- AlIn<sub>3</sub>O<sub>6</sub> (No. 8): GGA-PBEsol electron band mass 0.21 m_0